Computed values

zinc blende Si0.5Ge0.5, -2.4% uniaxial strain along [001] / Tersoff (force field) / energy relative to the unstrained cell 4.150 meV/atom / uniaxial stress, positive in tension -2.559 GPa
Fe3CoPd2Ni6 [P4mm], +0.5% biaxial strain in the (110) plane / PET-OMat-S (machine-learned potential) / energy relative to the unstrained cell 0.617 meV/atom / mean in-plane stress, positive in tension 1.678 GPa
C8H14O4 [P1], +0.5% biaxial strain in the (010) plane / rVV10 / energy relative to the unstrained cell 0.011 meV/atom / mean in-plane stress, positive in tension 0.086 GPa
Li2Si3O7 [Pbcm], -0.8% uniaxial strain along [100] / PBEsol / energy relative to the unstrained cell 0.202 meV/atom / uniaxial stress, positive in tension -0.666 GPa
Ba3Ag3AuIn2 [Cm], +1% biaxial strain in the (100) plane / PET-OMat-S (machine-learned potential) / energy relative to the unstrained cell 0.978 meV/atom / mean in-plane stress, positive in tension 0.507 GPa
CdHg4Se3STe [C2221], -2% biaxial strain in the (010) plane / HSE06 / energy relative to the unstrained cell 3.504 meV/atom / mean in-plane stress, positive in tension -0.934 GPa
Ca2Ir2Al [Immm], -0.75% uniaxial strain along [001] / MACE-MPA-0 (machine-learned potential) / energy relative to the unstrained cell 0.406 meV/atom / uniaxial stress, positive in tension -0.844 GPa
LiLu2NbO6 [P21/c], -1.6% biaxial strain in the (010) plane / r²SCAN+SOC / energy relative to the unstrained cell 3.151 meV/atom / mean in-plane stress, positive in tension -2.778 GPa
tetragonal SrSnO3, -1.5% biaxial strain in the (001) plane / r2SCAN / energy relative to the unstrained cell 5.960 meV/atom / mean in-plane stress, positive in tension -4.580 GPa
ordered Sr0.25Ca0.75Cu [P3m1], +1% uniaxial strain along [1-100] / PET-OMAD-S (machine-learned potential) / energy relative to the unstrained cell 0.406 meV/atom / uniaxial stress, positive in tension 0.482 GPa
AuNi2InSn4 [P-3m1], +1% biaxial strain in the (11-20) plane, other dimensions held / PET-MAD-S 1.6 (machine-learned potential) / energy relative to the unstrained cell 2.385 meV/atom / mean in-plane stress, positive in tension 1.784 GPa
Pb4CdS4Te [I4/m], +0.5% uniaxial strain along [100] / PBEsol / energy relative to the unstrained cell 0.129 meV/atom / uniaxial stress, positive in tension 0.370 GPa
Mn2FeAs [F-43m], -1% uniaxial strain along [111] / SevenNet-0 (machine-learned potential) / energy relative to the unstrained cell 0.493 meV/atom / uniaxial stress, positive in tension -1.385 GPa
AgCu2S2O10 [C2/m], -3% uniaxial strain along [010] / r2SCAN / energy relative to the unstrained cell 2.758 meV/atom / uniaxial stress, positive in tension -2.039 GPa
CaOF [C2/m], +3.6% biaxial strain in the (001) plane / PBEsol+D3(BJ)-ATM / energy relative to the unstrained cell 13.92 meV/atom / mean in-plane stress, positive in tension 4.689 GPa
MnFe3Pd3Ni [Pmm2], +2.4% biaxial strain in the (001) plane / SevenNet-l3i5 (machine-learned potential) / energy relative to the unstrained cell 13.46 meV/atom / mean in-plane stress, positive in tension 6.819 GPa
ordered Cs0.5Rb0.5H [P4/mmm], -1.2% biaxial strain in the (110) plane / PET-MAD-S 1.6 (machine-learned potential) / energy relative to the unstrained cell 0.836 meV/atom / mean in-plane stress, positive in tension -0.447 GPa
Hf2Ge [I4/mcm], -1.5% uniaxial strain along [110] / HSE06 / energy relative to the unstrained cell 2.993 meV/atom / uniaxial stress, positive in tension -3.147 GPa
K2SnAs2 [Ibam], +1.6% uniaxial strain along [010] / CHGNet 0.3.0+D3(BJ) (machine-learned potential) / energy relative to the unstrained cell 0.317 meV/atom / uniaxial stress, positive in tension 0.196 GPa
Rb2MoOCl5 [I4mm], +1% biaxial strain in the (110) plane / SevenNet-l3i5 (machine-learned potential) / energy relative to the unstrained cell 0.283 meV/atom / mean in-plane stress, positive in tension 0.150 GPa
BaGa4O7 [Pmn21], -0.5% biaxial strain in the (001) plane / SevenNet-l3i5 (machine-learned potential) / energy relative to the unstrained cell 0.206 meV/atom / mean in-plane stress, positive in tension -0.432 GPa
Cs4Au2AsP [Amm2], -2.4% uniaxial strain along [100], other dimensions held / PET-OMAD-S (machine-learned potential) / energy relative to the unstrained cell 1.578 meV/atom / uniaxial stress, positive in tension -0.612 GPa
SrGaSiH [P3m1], +1.2% biaxial strain in the (10-10) plane / SOGGA / energy relative to the unstrained cell 1.784 meV/atom / mean in-plane stress, positive in tension 1.369 GPa
CaInAlSe4 [I-4], +2% biaxial strain in the (100) plane, other dimensions held / r2SCAN / energy relative to the unstrained cell 3.679 meV/atom / mean in-plane stress, positive in tension 1.023 GPa
NbTi2SSe5 [P3m1], +3% biaxial strain in the (0001) plane, other dimensions held / r²SCAN+rVV10 / energy relative to the unstrained cell 17.59 meV/atom / mean in-plane stress, positive in tension 4.306 GPa
AgZn5 [Cmmm], +2.4% biaxial strain in the (001) plane / PET-OMat-S (machine-learned potential) / energy relative to the unstrained cell 1.486 meV/atom / mean in-plane stress, positive in tension 0.676 GPa
Ba3Ge4 [Cmmm], -1% biaxial strain in the (001) plane / PET-MAD-S 1.6 (machine-learned potential) / energy relative to the unstrained cell 1.259 meV/atom / mean in-plane stress, positive in tension -0.637 GPa
Li5HCl4 [I4/mmm], +2% uniaxial strain along [110] / r2SCAN / energy relative to the unstrained cell 0.814 meV/atom / uniaxial stress, positive in tension 0.941 GPa
Fe3AlInSi3 [P-1], -1% biaxial strain in the (001) plane / r2SCAN / energy relative to the unstrained cell 2.959 meV/atom / mean in-plane stress, positive in tension -3.683 GPa
Po3AsP [P2/c], +1.5% biaxial strain in the (100) plane / SCAN+rVV10 / energy relative to the unstrained cell 1.759 meV/atom / mean in-plane stress, positive in tension 0.656 GPa
Ga2BPAs2 [Imm2], +3% biaxial strain in the (001) plane, other dimensions held / PBEsol / energy relative to the unstrained cell 18.94 meV/atom / mean in-plane stress, positive in tension 5.440 GPa
Pb6Cd4Se4TeS5 [Pm], -3% uniaxial strain along [100] / PBEsol / energy relative to the unstrained cell 4.364 meV/atom / uniaxial stress, positive in tension -1.799 GPa